Simulation summary

Within r2SCAN with spin–orbit coupling, RbMgAlF6 (Imma) is found to have a r²SCAN bandgap including SOC of 7.58 eV.

C13H12Br2N4OZn (P-1) was studied in r2SCAN with spin–orbit coupling, where its r²SCAN bandgap including SOC equals 1.80 eV.